Relaxed structures from a DFT study of Rh on Al's site in InAl3P4 (P-43m)

They can include metastable forms and reference structures, such as a clean host or a free molecule. Learned potentials proposed many of the starting structures, and made any amorphous part.

A periodic cell (Al17In6P24Rh), relaxed in r2SCAN:
48
Lattice="-5.5794 -5.5794 5.5794 -5.5794 5.5794 5.5794 -5.5794 0 -11.1589" pbc="T T T"
P -7.059 -1.419 -9.668
P -7.138 1.562 -7.083
P -9.712 -1.468 -7
In -5.565 0.101 -5.686
Al -8.289 -2.771 -5.594
Al -8.452 2.807 -5.56
In -11.173 -5.479 -5.477
In -11.197 -0.09 -5.49
P -6.96 -1.406 -4.186
P -9.604 -4.021 -4.07
P -9.733 1.432 -4.109
P -12.652 -1.557 -3.984
Rh -11.161 -2.877 -2.791
Al -8.333 -0.014 -2.839
Al -2.789 0.01 -2.789
Al -11.163 2.801 -2.789
Al -13.991 -0.012 -2.744
P -9.671 -1.564 -1.594
P -6.963 -4.126 -1.468
P -4.113 -1.461 -1.465
P -12.593 1.433 -1.469
P -7.044 1.456 -1.479
P -9.682 4.157 -1.492
In -11.122 -0.09 -0.095
Al -8.329 -2.814 -0.042
In -5.6 -0.012 -0.023
Al -8.374 2.801 -0.02
P -9.684 -4.108 1.429
P -12.607 -1.464 1.42
P -7.043 -1.462 1.444
P -9.691 1.412 1.403
P -4.197 1.453 1.47
P -7.045 4.12 1.464
Al -11.12 2.79 2.739
Al -11.152 -2.794 2.771
Al -5.595 -2.791 2.808
Al -13.877 0.019 2.778
Al -8.37 -0.01 2.79
Al -2.86 0.02 2.805
Al -5.621 2.791 2.841
P -9.699 -1.468 4.13
P -7.059 -4.106 4.155
P -7.05 1.414 4.178
P -4.2 4.171 4.185
Al -8.412 -2.809 5.624
In -11.136 -0.013 5.597
Al -8.368 2.801 5.603
P -9.703 1.46 7.059

A periodic cell (Al17In6P24Rh, atomic moments summing to 1.3 μB), relaxed in r2SCAN:
48
Lattice="-5.5794 -5.5794 5.5794 -5.5794 5.5794 5.5794 -5.5794 0 -11.1589" pbc="T T T"
P -7.029 -1.424 -9.693
P -9.671 -1.437 -7.047
P -7.049 1.562 -7.033
In -11.153 -5.528 -5.556
Al -8.327 -2.78 -5.616
In -11.17 -0.058 -5.563
In -5.584 0.052 -5.607
Al -8.413 2.801 -5.54
P -9.696 -4.018 -4.122
P -7.013 -1.447 -4.149
P -9.729 1.421 -4.109
Rh -11.163 -2.791 -2.788
Al -13.939 -0.045 -2.778
Al -8.383 -0.045 -2.801
Al -2.791 -0.006 -2.79
Al -11.161 2.793 -2.791
Al -5.612 2.788 -2.794
P -9.697 -1.559 -1.458
P -4.116 -1.464 -1.452
P -12.593 1.424 -1.47
P -7.065 1.436 -1.463
P -9.711 4.151 -1.467
P -7.013 -4.113 -1.44
Al -8.341 -2.808 0.038
In -11.146 -0.054 -0.019
In -5.591 -0.009 -0.012
Al -8.383 2.796 -0.014
P -9.702 1.439 1.438
P -4.152 1.465 1.44
P -9.709 -4.121 1.47
P -7.018 -1.456 1.473
P -12.647 -1.432 1.467
P -7.043 4.118 1.452
Al -5.552 -2.792 2.794
Al -8.37 -0.003 2.79
Al -13.959 0.057 2.801
Al -2.783 0.057 2.778
Al -11.147 2.789 2.778
Al -5.596 2.786 2.803
P -7.032 -4.123 4.111
P -9.721 -1.458 4.105
P -7.04 1.437 4.146
P -4.149 4.128 4.147
Al -8.4 -2.809 5.543
In -11.149 -0.007 5.585
Al -8.358 2.796 5.596
P -7.046 -1.557 7.038
P -9.678 1.436 7.044

A periodic cell (Al17In6P24Rh, charge +2), relaxed in r2SCAN:
48
Lattice="-5.5794 -5.5794 5.5794 -5.5794 5.5794 5.5794 -5.5794 0 -11.1589" pbc="T T T"
P -7.004 1.515 -7.085
Al -8.361 -2.728 -5.596
In -11.139 0.003 -5.591
In -5.526 0.005 -5.587
Al -8.382 2.848 -5.562
P -9.752 -4.052 -4.059
P -12.571 -1.516 -4.055
P -7.025 -1.437 -4.141
P -9.708 1.462 -4.14
Rh -11.165 -2.787 -2.779
Al -8.353 0.025 -2.848
Al -2.791 -0.01 -2.791
Al -11.163 2.799 -2.79
Al -5.584 2.786 -2.768
Al -13.964 0.022 -2.733
P -7.009 -4.122 -1.455
P -9.744 -1.518 -1.523
P -4.118 -1.464 -1.464
P -7.054 1.441 -1.457
P -9.698 4.113 -1.459
P -15.295 -1.437 -1.437
P -12.618 1.465 -1.435
Al -8.35 -2.845 0.012
In -11.181 0.003 0.009
In -5.587 -0.02 -0.021
In -0.053 0.007 0.004
Al -8.361 2.783 0.006
P -7.047 -1.46 1.437
P -9.688 1.431 1.443
P -9.71 -4.116 1.467
P -1.465 -1.462 1.457
P -12.62 -1.438 1.471
P -4.155 1.457 1.454
P -7.038 4.119 1.461
Al -2.804 0.004 2.732
Al -5.577 -2.797 2.765
Al -13.94 0.005 2.848
Al -8.37 -0.024 2.789
Al -11.142 2.784 2.772
Al -5.6 2.786 2.807
P -7.031 -4.117 4.112
P -9.69 -1.464 4.139
P -4.125 -1.442 4.11
P -7.051 1.43 4.136
Al -8.387 -2.846 5.569
In -11.151 -0.02 5.591
Al -8.378 2.779 5.573
P -9.687 1.438 7.034

A periodic cell (Al17In6P24Rh, charge -2), relaxed in r2SCAN:
48
Lattice="-5.5794 -5.5794 5.5794 -5.5794 5.5794 5.5794 -5.5794 0 -11.1589" pbc="T T T"
P -7.004 -1.396 -9.693
Al -8.329 0.108 -8.346
P -9.623 -1.443 -7.049
P -7.059 1.627 -7.028
Al -8.284 -2.845 -5.637
In -5.634 0.098 -5.638
In -11.085 -5.479 -5.54
In -11.19 -0.139 -5.54
Al -8.438 2.737 -5.538
P -6.992 -1.467 -4.161
P -9.665 -3.949 -4.145
P -9.743 1.37 -4.089
Rh -11.154 -2.794 -2.797
Al -13.895 -0.129 -2.829
Al -8.407 -0.129 -2.77
Al -2.782 -0.009 -2.796
Al -11.153 2.772 -2.799
Al -5.637 2.786 -2.829
P -12.558 1.368 -1.506
P -7.076 1.425 -1.48
P -9.718 4.177 -1.486
P -7.004 -4.109 -1.433
P -9.662 -1.648 -1.437
P -4.104 -1.469 -1.448
In -11.108 -0.139 -0.058
In -5.593 -0.003 -0.012
Al -8.398 2.805 -0.041
Al -8.32 -2.783 0.064
P -9.706 1.438 1.419
P -4.142 1.468 1.417
P -7.038 4.113 1.434
P -9.703 -4.133 1.471
P -6.981 -1.453 1.509
P -12.679 -1.439 1.454
Al -5.509 -2.792 2.811
Al -8.362 0.018 2.783
Al -13.975 0.11 2.751
Al -11.142 2.784 2.773
Al -5.583 2.783 2.793
P -7.02 -4.13 4.095
P -9.744 -1.457 4.055
P -7.019 1.437 4.148
P -4.151 4.111 4.142
Al -8.404 -2.782 5.501
In -11.132 -0.004 5.572
Al -8.327 2.805 5.608
P -7.059 -1.646 6.998
P -9.651 1.423 7.043

A periodic cell (Al17In6P24Rh, charge -2, atomic moments summing to 1.3 μB), relaxed in r2SCAN:
48
Lattice="-5.5794 -5.5794 5.5794 -5.5794 5.5794 5.5794 -5.5794 0 -11.1589" pbc="T T T"
P -7.045 -1.429 -9.684
Al -8.395 0.016 -8.313
P -7.09 1.504 -7.065
P -9.712 -1.475 -7
In -5.622 0.057 -5.65
Al -8.341 -2.83 -5.562
Al -8.4 2.75 -5.595
In -11.116 -5.521 -5.513
In -11.207 -0.071 -5.504
P -9.651 -4.075 -4.091
P -7.007 -1.442 -4.14
P -9.722 1.436 -4.107
P -12.629 -1.519 -4.046
Rh -11.163 -2.854 -2.791
Al -8.374 -0.028 -2.774
Al -2.791 0.018 -2.789
Al -11.162 2.783 -2.79
P -7.014 -4.126 -1.461
P -9.689 -1.525 -1.536
P -4.124 -1.45 -1.457
P -12.598 1.435 -1.469
P -7.032 1.473 -1.467
P -9.695 4.146 -1.476
In -11.108 -0.072 -0.08
Al -8.372 -2.759 -0.039
In -5.596 0.006 0
Al -8.38 2.807 -0.014
P -9.693 -4.121 1.431
P -12.606 -1.471 1.418
P -9.709 1.451 1.436
P -7.038 -1.454 1.47
P -4.151 1.454 1.463
P -7.037 4.132 1.456
Al -13.926 0.015 2.734
Al -11.155 -2.785 2.758
Al -5.589 -2.786 2.821
Al -8.371 0.02 2.791
Al -11.157 2.794 2.771
Al -5.588 2.794 2.81
P -9.703 -1.457 4.11
P -7.034 1.452 4.147
P -4.153 4.135 4.138
P -7.05 -4.12 4.152
Al -8.37 -2.758 5.622
In -11.145 0.006 5.575
Al -8.363 2.807 5.596
P -9.712 1.471 7.047
Al -8.367 -0.027 8.353

A periodic cell (Al17In6P24Rh, charge -4), relaxed in r2SCAN:
48
Lattice="-5.5794 -5.5794 5.5794 -5.5794 5.5794 5.5794 -5.5794 0 -11.1589" pbc="T T T"
P -7.036 -1.422 -9.688
Al -8.35 0.034 -8.272
P -7.019 1.52 -7.085
P -9.71 -1.474 -6.995
In -5.697 0.041 -5.616
Al -8.354 2.708 -5.619
Al -8.401 -2.871 -5.522
In -11.23 -0.06 -5.503
P -9.731 -4.066 -4.062
P -12.585 -1.529 -4.054
P -7.064 -1.47 -4.085
P -9.722 1.445 -4.105
Rh -11.166 -2.811 -2.781
Al -5.619 -2.776 -2.766
Al -2.802 0.034 -2.778
Al -11.167 2.772 -2.783
Al -8.436 -0.037 -2.714
P -9.744 -1.526 -1.503
P -12.611 1.447 -1.46
P -9.721 4.154 -1.453
P -7.062 -4.117 -1.439
P -4.144 -1.427 -1.436
P -7.043 1.495 -1.447
In -11.105 -0.058 -0.061
Al -8.425 -2.715 -0.022
In -16.64 0.038 0.05
In -5.604 0.038 0.029
Al -8.399 2.828 0.003
P -9.72 -4.124 1.449
P -12.623 -1.471 1.433
P -7.047 -1.43 1.502
P -9.732 1.5 1.479
P -4.116 1.464 1.46
P -7.039 4.156 1.46
Al -13.986 0.032 2.713
Al -11.17 -2.765 2.766
Al -5.591 -2.766 2.837
Al -8.379 0.066 2.803
Al -5.563 2.804 2.787
P -9.712 -1.432 4.101
P -7.024 1.502 4.125
P -4.112 4.107 4.101
P -7.04 -4.125 4.152
Al -8.33 -2.712 5.621
In -11.156 0.036 5.571
Al -8.36 2.828 5.6
P -9.718 1.493 7.048
Al -8.319 -0.036 8.309

A periodic cell (Al17In6P24Rh, charge -3, atomic moments summing to 0.6 μB), relaxed in r2SCAN:
48
Lattice="-5.5794 -5.5794 5.5794 -5.5794 5.5794 5.5794 -5.5794 0 -11.1589" pbc="T T T"
P -7.017 -1.426 -9.696
Al -8.339 0.053 -8.316
P -7.04 1.54 -7.057
P -9.665 -1.475 -7.028
Al -8.345 -2.877 -5.581
In -5.662 0.052 -5.626
Al -8.39 2.702 -5.584
In -11.073 -5.528 -5.544
P -9.695 -4.04 -4.11
P -12.611 -1.585 -4.116
P -7.027 -1.484 -4.128
P -9.731 1.395 -4.101
Rh -11.158 -2.823 -2.794
Al -2.79 0.001 -2.793
Al -11.16 2.756 -2.793
Al -5.611 2.787 -2.827
Al -8.416 -0.093 -2.746
P -9.698 -1.586 -1.474
P -12.584 1.395 -1.484
P -7.055 1.449 -1.465
P -9.719 4.149 -1.472
P -7.032 -4.125 -1.439
P -4.122 -1.46 -1.448
In -11.104 -0.11 -0.06
Al -8.372 -2.754 0.014
In -5.595 0.004 0.004
Al -8.395 2.805 -0.022
P -12.649 -1.471 1.438
P -9.717 1.457 1.445
P -4.125 1.455 1.434
P -7.034 4.123 1.442
P -9.708 -4.139 1.454
P -7.01 -1.455 1.501
Al -13.976 0.053 2.73
Al -5.549 -2.794 2.819
Al -8.368 0.028 2.787
Al -11.169 2.782 2.789
Al -5.57 2.782 2.785
P -7.03 -4.14 4.119
P -9.726 -1.459 4.072
P -7.019 1.458 4.131
P -4.127 4.093 4.118
Al -8.362 -2.754 5.559
In -5.626 -0.11 5.627
In -11.14 0.003 5.565
Al -8.341 2.804 5.598
P -9.682 1.447 7.039
Al -8.317 -0.094 8.316

A periodic cell (Al17In6P24Rh, charge -1, atomic moments summing to 0.7 μB), relaxed in r2SCAN:
48
Lattice="-5.5794 -5.5794 5.5794 -5.5794 5.5794 5.5794 -5.5794 0 -11.1589" pbc="T T T"
P -7.027 -1.398 -9.683
Al -8.386 0.067 -8.346
P -9.676 -1.453 -7.04
P -7.129 1.586 -7.005
Al -8.267 -2.798 -5.655
In -5.595 0.093 -5.652
In -11.124 -5.486 -5.529
In -11.194 -0.109 -5.521
Al -8.455 2.783 -5.519
P -9.592 -3.996 -4.171
P -6.981 -1.442 -4.175
P -12.593 -1.617 -4.061
P -9.744 1.404 -4.093
Rh -11.152 -2.975 -2.8
Al -13.915 -0.083 -2.793
Al -8.39 -0.087 -2.804
Al -2.783 0 -2.798
Al -11.152 2.796 -2.798
Al -5.596 2.777 -2.813
P -6.986 -4.115 -1.457
P -9.71 -1.622 -1.532
P -4.104 -1.466 -1.458
P -12.556 1.403 -1.5
P -7.067 1.431 -1.487
P -9.693 4.176 -1.495
In -11.105 -0.109 -0.076
Al -8.34 -2.79 -0.009
In -5.591 -0.002 -0.023
Al -8.382 2.803 -0.036
P -9.688 -4.12 1.446
P -12.625 -1.453 1.444
P -9.693 1.426 1.409
P -4.16 1.463 1.439
P -7.037 4.116 1.445
P -7.011 -1.458 1.461
Al -13.915 0.066 2.75
Al -5.553 -2.8 2.798
Al -8.362 -0.001 2.783
Al -11.127 2.787 2.752
Al -5.596 2.784 2.812
P -7.039 -4.12 4.12
P -9.712 -1.464 4.102
P -7.031 1.426 4.158
P -4.163 4.134 4.157
Al -8.382 -2.788 5.575
In -11.134 -0.004 5.58
Al -8.343 2.801 5.605
P -9.665 1.43 7.052

A periodic cell (Al17In6P24Rh, charge -1, atomic moments summing to 2 μB), relaxed in r2SCAN:
48
Lattice="-5.5794 -5.5794 5.5794 -5.5794 5.5794 5.5794 -5.5794 0 -11.1589" pbc="T T T"
Al -8.354 0 -8.356
P -7.022 1.46 -7.055
P -9.698 -1.468 -7.035
Al -8.369 -2.817 -5.575
In -5.592 -0.001 -5.608
Al -8.355 2.761 -5.598
P -9.706 -4.115 -4.116
P -12.597 -1.483 -4.113
P -7.031 -1.462 -4.131
P -9.7 1.441 -4.13
Rh -11.154 -2.805 -2.794
Al -8.375 -0.018 -2.785
Al -2.782 -0.001 -2.798
Al -11.153 2.776 -2.799
P -7.025 -4.137 -1.46
P -9.703 -1.485 -1.482
P -4.116 -1.464 -1.466
P -12.605 1.443 -1.464
P -7.028 1.455 -1.464
P -9.693 4.117 -1.469
Al -8.371 -2.785 -0.02
In -16.706 0.001 0.008
In -11.133 -0.029 -0.03
In -5.577 -0.008 -0.01
Al -8.366 2.788 -0.009
P -9.696 -4.135 1.441
P -12.606 -1.465 1.439
P -4.12 1.441 1.445
P -9.7 1.452 1.45
P -7.025 4.118 1.449
P -7.028 -1.463 1.454
Al -11.152 -2.796 2.77
Al -5.573 -2.798 2.792
Al -13.949 0.002 2.761
Al -8.362 0 2.781
Al -11.161 2.784 2.78
Al -5.564 2.782 2.784
P -7.029 -4.134 4.124
P -9.692 -1.465 4.108
P -7.025 1.452 4.114
Al -8.351 -2.785 5.586
In -11.145 -0.009 5.568
In -5.59 -0.029 5.591
Al -8.357 2.786 5.575
P -9.697 1.452 7.027
P -7.029 4.122 7.029
Al -8.347 -0.018 8.348
P -9.692 -1.465 9.692

A periodic cell (Al17In6P24Rh, charge +1, atomic moments summing to 0.6 μB), relaxed in r2SCAN:
48
Lattice="-5.5794 -5.5794 5.5794 -5.5794 5.5794 5.5794 -5.5794 0 -11.1589" pbc="T T T"
P -7.074 1.536 -7.087
P -9.71 -1.455 -7.023
Al -8.327 -2.751 -5.594
In -5.543 0.054 -5.64
Al -8.414 2.828 -5.563
In -11.195 -5.523 -5.521
In -11.17 -0.045 -5.538
P -6.991 -1.422 -4.166
P -9.673 -4.039 -4.062
P -9.719 1.448 -4.126
P -12.629 -1.531 -4.025
Rh -11.164 -2.816 -2.787
Al -8.34 0.008 -2.847
Al -2.79 -0.001 -2.789
Al -11.162 2.801 -2.79
Al -5.576 2.784 -2.79
Al -13.982 0.008 -2.734
P -9.692 -1.538 -1.555
P -6.984 -4.126 -1.462
P -4.115 -1.464 -1.464
P -12.604 1.45 -1.451
P -7.048 1.449 -1.47
P -9.688 4.134 -1.476
Al -8.332 -2.83 -0.013
In -11.149 -0.046 -0.047
In -5.595 -0.016 -0.024
Al -8.367 2.791 -0.008
P -9.694 -4.112 1.446
P -12.61 -1.451 1.444
P -7.042 -1.461 1.443
P -9.69 1.42 1.421
P -1.473 -1.442 1.474
P -4.18 1.452 1.463
P -7.042 4.12 1.462
Al -5.587 -2.795 2.789
Al -13.905 0.01 2.813
Al -8.371 -0.018 2.789
Al -2.835 0.009 2.767
Al -11.129 2.787 2.755
Al -5.613 2.788 2.825
P -7.047 -4.111 4.135
P -9.696 -1.466 4.133
P -7.052 1.419 4.16
P -4.172 4.157 4.167
Al -8.407 -2.83 5.595
In -11.143 -0.017 5.595
Al -8.374 2.789 5.589
P -9.697 1.449 7.049

A periodic cell (Al35In12P48Rh), relaxed in r2SCAN with forces of up to 0.14 eV/Å left:
96
Lattice="5.5794 11.1589 5.5794 5.5794 5.5794 -11.1589 -5.5794 11.1589 -5.5794" pbc="T T T"
P 1.469 18.289 -15.126
Al 2.795 11.165 -13.938
Al -0.003 13.978 -13.942
Al 2.826 16.757 -13.906
P 4.137 12.591 -12.578
P 1.458 15.305 -12.606
Al 2.785 13.957 -11.155
In -0.021 16.836 -11.238
In 5.596 5.681 -11.067
In 5.548 11.095 -11.079
Al 2.869 19.51 -11.138
P 3.984 9.632 -9.668
P 1.422 12.645 -9.704
P 7.045 12.584 -9.686
P -1.457 15.339 -9.744
P 4.138 15.278 -9.707
P 1.463 18.205 -9.72
P 4.146 20.88 -9.688
P 7.045 23.796 -9.682
Rh 5.574 8.516 -8.403
Al -2.804 11.178 -8.357
Al 2.72 11.167 -8.368
Al 5.584 13.933 -8.371
Al -0.026 13.992 -8.377
Al 2.786 16.734 -8.391
Al 5.579 19.532 -8.373
Al 2.783 22.324 -8.379
Al 8.384 16.738 -8.346
P 4.143 7.156 -7.179
P 7.14 9.592 -7.068
P 4.121 12.589 -7.055
P 4.102 18.206 -7.056
P 7.005 20.885 -7.055
P 1.402 9.72 -7.035
P -1.482 12.646 -7.02
P 1.462 15.286 -7.044
P 7.031 15.279 -7.036
P 9.696 18.216 -7.009
P 1.442 20.876 -7.045
P 4.103 23.8 -7.048
In 5.613 11.089 -5.667
Al 2.779 2.816 -5.587
Al -2.795 8.394 -5.56
Al 2.783 8.397 -5.63
In -0.025 11.181 -5.564
Al 2.794 13.933 -5.594
Al 8.374 13.956 -5.58
In 5.544 16.732 -5.607
In 0.031 16.767 -5.587
Al 2.781 19.547 -5.589
Al 8.283 19.523 -5.598
In 5.561 22.344 -5.593
Al -2.784 13.98 -5.525
P 4.136 9.702 -4.16
P 7.026 12.59 -4.166
P 1.47 7.038 -4.147
P -1.448 9.706 -4.102
P 1.471 12.609 -4.123
P -1.398 15.297 -4.121
P 4.11 15.277 -4.135
P 9.698 15.308 -4.123
P 1.466 18.225 -4.108
P 6.971 18.195 -4.139
P 4.103 20.89 -4.132
Al -0.001 2.799 -2.766
Al 2.783 5.583 -2.788
Al 0.016 8.356 -2.779
Al 5.581 8.373 -2.81
Al 2.808 11.145 -2.804
Al 5.582 13.944 -2.819
Al 0.039 13.953 -2.778
Al -2.739 16.719 -2.787
Al 2.789 16.741 -2.789
Al 8.348 16.778 -2.824
Al 5.541 19.541 -2.796
Al 0.012 19.561 -2.764
P 4.129 7.04 -1.465
P 1.485 9.685 -1.453
P 4.128 12.622 -1.47
P 7.03 15.301 -1.479
P 4.101 18.21 -1.45
P 1.452 4.133 -1.426
P -1.389 12.607 -1.435
P 1.471 15.296 -1.435
P -1.443 18.209 -1.449
P 1.442 20.919 -1.404
Al 2.801 8.349 0.015
In 0.051 11.144 0.019
In 5.577 11.173 0.003
Al 2.808 13.954 0.009
In 5.572 16.746 -0.011
In 0.015 16.761 0.016
P 4.129 9.708 1.464
P 1.483 12.622 1.474
P 7.032 12.639 1.46
P 4.135 15.294 1.465

A periodic cell (Al35In12P48Rh, charge +2), relaxed in r2SCAN:
96
Lattice="5.5794 11.1589 5.5794 5.5794 5.5794 -11.1589 -5.5794 11.1589 -5.5794" pbc="T T T"
P 1.415 18.261 -15.237
Al 2.792 16.74 -13.896
P 4.12 12.605 -12.608
P 1.447 15.274 -12.609
P 4.107 23.756 -12.615
In -0.005 11.166 -11.158
Al 2.797 13.95 -11.145
In 0.028 16.749 -11.149
Al 2.797 19.489 -11.15
P 1.475 12.596 -9.692
P 7.036 12.637 -9.699
P -1.46 15.292 -9.716
P 4.128 15.293 -9.707
P 1.455 18.202 -9.688
P 4.119 20.863 -9.72
P 4.204 9.636 -9.624
Rh 5.586 8.345 -8.354
Al 0.008 13.96 -8.361
Al 5.586 13.976 -8.367
Al 2.802 16.739 -8.36
Al 5.584 19.527 -8.367
Al 2.795 22.304 -8.367
Al 8.369 22.306 -8.367
Al 5.58 25.092 -8.369
Al 2.797 11.171 -8.31
Al 0.007 19.536 -8.349
P 4.157 7.091 -7.08
P 6.976 9.652 -7.101
P 1.446 9.712 -7.033
P -1.473 12.621 -7.028
P 4.133 12.641 -7.034
P 1.46 15.291 -7.031
P 7.041 15.295 -7.028
P 4.114 18.216 -7.035
P 1.458 20.869 -7.029
P 7.049 20.863 -7.009
P 4.117 23.777 -7.04
Al -2.793 8.373 -5.571
Al 2.782 8.429 -5.564
In 0.001 11.186 -5.566
In 5.554 11.178 -5.575
Al 8.366 13.946 -5.591
Al -2.776 14.012 -5.595
Al 2.793 13.97 -5.568
In 0.015 16.765 -5.584
In 5.57 16.751 -5.595
In 11.126 16.751 -5.586
Al 2.784 19.539 -5.57
Al 8.37 19.485 -5.58
P 1.462 7.044 -4.143
P -1.47 9.729 -4.124
P 4.14 9.709 -4.115
P 1.472 12.624 -4.123
P 7.052 12.604 -4.131
P -1.438 15.288 -4.124
P 4.137 15.3 -4.125
P 9.713 15.277 -4.127
P 1.462 18.202 -4.108
P 7.025 18.209 -4.114
P 4.123 20.876 -4.122
Al 2.797 5.6 -2.798
Al 0.005 8.389 -2.787
Al 2.799 11.174 -2.784
Al 0.024 13.956 -2.788
Al 5.584 13.955 -2.802
Al 2.792 16.738 -2.784
Al 8.361 16.733 -2.839
Al -0.012 19.53 -2.792
Al 5.559 19.539 -2.784
Al 2.782 22.32 -2.791
P 1.448 4.138 -1.466
P 4.119 7.045 -1.457
P 1.462 9.717 -1.458
P -1.446 12.629 -1.461
P 4.134 12.627 -1.458
P 1.461 15.289 -1.45
P 7.048 15.302 -1.462
P 4.114 18.206 -1.455
P 1.448 20.874 -1.437
In 0.035 5.601 -0.001
Al 2.798 8.388 -0.006
In 0.015 11.168 0.011
In 5.581 11.166 0
Al 8.365 13.949 -0.008
Al 2.798 13.955 -0.004
In 0.009 16.742 0.001
In 5.568 16.747 -0.01
P 4.124 9.713 1.458
P 1.467 12.631 1.457
P 7.04 12.62 1.456
P 4.126 15.291 1.451
P 1.465 18.196 1.464
Al 2.797 5.591 2.737
Al 2.783 11.16 2.781
Al 5.583 13.959 2.768
P 4.129 12.629 4.106

A periodic cell (Al35In12P48Rh, charge -2, atomic moments summing to 1.3 μB), relaxed in r2SCAN:
96
Lattice="5.5794 11.1589 5.5794 5.5794 5.5794 -11.1589 -5.5794 11.1589 -5.5794" pbc="T T T"
In 0.055 16.804 -16.667
P 1.462 18.24 -15.188
Al 0 13.971 -13.945
Al 2.793 22.266 -13.907
P 4.125 12.603 -12.611
P 1.453 15.303 -12.613
In 0.003 11.165 -11.166
Al 2.779 13.951 -11.173
In -0.057 16.801 -11.221
Al 2.807 19.542 -11.169
In 5.574 22.322 -11.153
In 5.523 11.096 -11.103
P 4.032 9.667 -9.705
P 1.442 12.635 -9.706
P 7.037 12.57 -9.692
P -1.461 15.293 -9.71
P 4.134 15.267 -9.708
P 1.458 18.184 -9.722
P 4.137 20.859 -9.689
P 7.037 23.778 -9.697
Rh 5.575 8.481 -8.418
Al 2.768 11.127 -8.409
Al 5.581 13.912 -8.371
Al -0.018 13.952 -8.381
Al 2.778 16.722 -8.39
Al -0.001 19.512 -8.393
Al 5.577 19.526 -8.374
Al 2.789 22.315 -8.373
Al 8.366 22.312 -8.365
Al 2.81 5.612 -8.331
Al 8.384 16.725 -8.348
P 4.158 7.11 -7.128
P 7.087 9.628 -7.051
P 4.113 18.182 -7.05
P 7.011 20.858 -7.057
P 1.445 9.69 -7.038
P -1.459 12.612 -7.041
P 4.123 12.574 -7.049
P 1.461 15.266 -7.039
P 7.03 15.266 -7.033
P 9.697 18.186 -7.01
P 1.449 20.853 -7.041
P 4.115 23.782 -7.039
Al 2.784 2.791 -5.57
In 0.004 5.573 -5.572
Al 2.814 8.32 -5.63
Al -2.787 8.367 -5.579
In -0.007 11.145 -5.588
In 5.635 11.091 -5.645
Al 2.802 13.912 -5.596
Al 8.382 13.953 -5.562
In 0.006 16.725 -5.58
In 5.572 16.73 -5.582
Al 2.79 19.52 -5.586
Al 8.339 19.546 -5.573
Al -2.807 13.897 -5.53
P 4.131 9.686 -4.157
P 1.471 7.018 -4.116
P -1.439 9.68 -4.123
P 1.464 12.595 -4.127
P 7.03 12.602 -4.134
P -1.439 15.27 -4.124
P 4.119 15.261 -4.131
P 9.705 15.306 -4.12
P 1.462 18.187 -4.122
P 7.021 18.179 -4.124
P 4.124 20.857 -4.134
Al -0.003 2.777 -2.758
Al 2.774 5.546 -2.772
Al 0.005 8.339 -2.791
Al 2.801 11.123 -2.809
Al -2.79 11.169 -2.819
Al 0.004 13.931 -2.792
Al 5.587 13.932 -2.793
Al 2.792 16.719 -2.79
Al 0.015 19.529 -2.775
Al 5.581 19.517 -2.794
Al 2.792 22.304 -2.783
P 4.124 7.023 -1.46
P 1.469 9.677 -1.454
P -1.441 12.602 -1.456
P 4.115 12.601 -1.466
P 7.027 15.273 -1.456
P -1.453 18.204 -1.457
P 4.118 18.182 -1.459
P 1.45 4.105 -1.419
P 1.456 15.274 -1.449
P 1.452 20.868 -1.442
Al 2.781 8.331 0.015
In 0.013 11.147 -0.006
In 5.574 11.152 0.002
Al 2.792 13.937 0.007
P 4.123 9.686 1.458
P 1.466 12.598 1.466
P 7.031 12.608 1.466
P 4.125 15.27 1.464

A periodic cell (Al35In12P48Rh, charge -1, atomic moments summing to 0.6 μB), relaxed in r2SCAN:
96
Lattice="5.5794 11.1589 5.5794 5.5794 5.5794 -11.1589 -5.5794 11.1589 -5.5794" pbc="T T T"
Al 2.782 11.171 -13.936
Al -0.002 13.997 -13.943
Al 2.775 22.242 -13.939
P 4.112 12.609 -12.587
P 1.448 15.34 -12.614
P 4.099 23.766 -12.62
In 0.004 11.189 -11.164
Al 2.778 13.969 -11.169
In -0.05 16.847 -11.221
Al 2.806 19.535 -11.162
In 5.62 5.688 -11.095
Al 2.775 8.384 -11.148
In 5.536 11.083 -11.102
In 5.576 22.344 -11.149
P 1.491 12.61 -9.705
P 7.037 12.576 -9.695
P -1.445 15.312 -9.726
P 4.136 15.277 -9.707
P 1.465 18.197 -9.706
P 7.047 18.198 -9.688
P 4.134 20.873 -9.696
P 7.033 23.8 -9.687
P 4.14 9.566 -9.644
Rh 5.586 8.228 -8.372
Al 2.81 11.088 -8.388
Al 5.585 13.921 -8.371
Al 0.025 13.959 -8.412
Al 2.79 16.73 -8.382
Al 8.376 16.731 -8.358
Al 5.579 19.535 -8.367
Al 2.792 22.329 -8.375
Al 2.777 5.638 -8.347
P 7.029 9.556 -7.098
P -1.428 12.627 -7.094
P 4.128 12.58 -7.052
P 4.023 7.168 -7.024
P 1.425 9.71 -7.024
P 1.47 15.273 -7.04
P 7.031 15.276 -7.032
P 4.11 18.198 -7.048
P 9.691 18.204 -7.033
P 1.453 20.875 -7.035
P 7.02 20.872 -7.038
P 4.117 23.801 -7.044
In 5.622 11.075 -5.651
Al 2.788 2.808 -5.577
In -0.004 5.595 -5.575
Al -2.798 8.388 -5.573
In -0.017 11.181 -5.585
Al 2.804 13.92 -5.592
Al -2.722 13.962 -5.629
Al 8.382 13.966 -5.564
In 5.568 16.739 -5.588
In 0.027 16.753 -5.586
Al 2.79 19.536 -5.584
Al 2.719 8.381 -5.531
P 1.425 7.031 -4.075
P -1.457 9.714 -4.119
P 4.125 9.708 -4.128
P 1.464 12.611 -4.12
P 7.03 12.602 -4.146
P -4.014 12.739 -4.135
P -1.413 15.287 -4.141
P 4.121 15.273 -4.131
P 9.706 15.34 -4.117
P 1.465 18.212 -4.111
P 7.005 18.2 -4.132
P 4.122 20.877 -4.14
Al -0.004 2.797 -2.781
Al 2.786 5.574 -2.784
Al -0.024 8.364 -2.762
Al 5.584 8.373 -2.799
Al 2.794 11.146 -2.789
Al -2.779 11.212 -2.803
Al 5.584 13.94 -2.799
Al 0.018 13.952 -2.787
Al 2.793 16.736 -2.79
Al -0.006 19.534 -2.767
Al 5.566 19.537 -2.792
Al 2.787 22.321 -2.797
P 1.457 4.127 -1.451
P 4.13 7.037 -1.464
P 4.112 12.622 -1.461
P 7.027 15.292 -1.458
P 4.109 18.207 -1.456
P 1.461 9.689 -1.444
P -1.425 12.621 -1.447
P 1.457 15.298 -1.442
P 1.441 20.895 -1.434
Al 2.786 8.34 0.011
In 0.017 11.161 0.007
In 5.571 11.166 0.002
Al 2.791 13.956 0.009
P 4.123 9.695 1.456
P 7.031 12.624 1.456
P 4.117 15.296 1.461
